Computed values

| compound | symmetry | case | functional | remark | result |
|---|---|---|---|---|---|
| LaTeSe₂O | No. 129 | (100) surface, slab thickness = 8.2 Å | r²SCAN | - | density of states within about 0.2 eV of the Fermi level 0.426 states/eV per atom |
| ZnCu₂O₄ | No. 160 | Zn-site Ga (6-fold site), site fraction 1/4 | SOGGA | doubtful: it includes the strain energy of another functional's geometry | substitution energy -2.29 eV |
| Zn₃STeSe | No. 9 | - | r²SCAN | - | energy of formation -0.77 eV per atom |
| Fe₄DySi₂ | No. 136 | (100) surface, slab thickness = 7.0 Å | PBEsol | - | density of states within about 0.2 eV of the Fermi level 1.718 states/eV per atom; spin polarisation near the Fermi level -53.35 %; largest spin moment on one atom 4.669 μB |
| K2LaO6At | Fm-3m | - | PBEsol | - | bulk modulus 105 GPa |
| ZrMoN2 | P-6m2 | F substituting for N (next to 3 Mo and 2 Zr), 1 in 16 | PET-MAD-S 1.6 (machine-learned potential) | - | substitution energy -2.82 eV |
| FrZnAs | P-6m2 | In substituting for Zn, 1 in 12 | r²SCAN | - | substitution energy 0.79 eV |
| GeSi₂ | No. 141 | (110) surface, 9.6 Å thick hydrogen-passivated film | WC | - | electron affinity 3.72 eV |
| InLaO | No. 129 | (100) surface, slab thickness = 6.1 Å | PBEsol | - | work function 2.88 eV |
| Cu2MoSe4 | I-42m | W substituting for Mo, 1 in 5 | r2SCAN+rVV10 | - | lattice constant a 5.505 Å; lattice constant c 10.75 Å; mean distance from the doped site to its 4 nearest neighbours 2.364 Å; change in volume per atom 0.244 % |
| InCs₂Br₅ | No. 107 | - | HSE06 | - | volume 43.7 Å³ per atom |
| Cd₆Zn₄SeSTe₈ | No. 1 | - | r²SCAN | doubtful: it includes the strain energy of another functional's geometry | energy of formation -0.59 eV per atom |
| InGa2AlP4 | I-4 | - | r²SCAN | - | lattice constant a 5.578 Å; lattice constant c 11.10 Å |
| MnTlAsI₆ | No. 149 | (112̄0) surface, slab thickness = 7.3 Å | PBEsol | - | largest spin moment on one atom 4.299 μB |
| ZrNb2N3 | R32 | neutral Zr vacancy, 48-atom cell | r2SCAN+D3(BJ)-ATM+SOC | - | density of states within about 0.4 eV of the Fermi level 0.319 states/eV per atom |
| CdAg₂SiSeTe₃ | No. 8 | (010) surface, slab thickness = 8.8 Å | r²SCAN | - | electron affinity 4.28 eV |